A disordered solid solution of V1.25Mo3.75Si3 [I4/mcm] was studied in r2SCAN, where its volume equals 14 Å³ per atom.
the (100) C4 Co1 Sc3 surface [Immm] (outermost layer C4 Co1 Sc3, subsurface C4 Co1 Sc3) was studied in r2SCAN, where its moment within spheres of topmost atoms (Co) equals 1.24 μB.
Within r2SCAN, the (101) Ag1 Ba1 Cu5 P2 surface [P4/mmm] (outermost layer P, subsurface Cu) is found to have a work function of 3.9 eV.
Within r2SCAN, the (02-27) Ba3 O9 Sc4 surface [R-3m] (outermost layer Ba3 O9 Sc4, subsurface Ba3 O9 Sc4, from the bulk band edges) is found to have an electron affinity of 0.6 eV.
Within r2SCAN, the (100) skutterudite IrAs3 surface (outermost layer half a layer of As, subsurface As and Ir, from the bulk band edges) is found to have an electron affinity of 4.2 eV.
Within r2SCAN+rVV10 with HSE06 band edges, I on Te's site in ZrGeTe4 [Cmc21] (site 4a at 0 0.22 0.42, in the growth that favours it most) is found to have a formation energy with Fermi level in mid gap of 1.02 eV.
Within r2SCAN+rVV10 with HSE06 band edges, Si vacancy in orthorhombic SiP [Cmc21] (site 4a at 0 0.2 0.44, in the growth that favours it most) (remark: further charges may be stable) is found to have a formation energy with Fermi level in mid gap of 2.20 eV.
Within r2SCAN with HSE06 band edges, a Li_Mg center in columbite-type MgV2O6 (at the defect's most favorable μ limit) is found to have a formation energy with Fermi level in mid gap of 0.76 eV.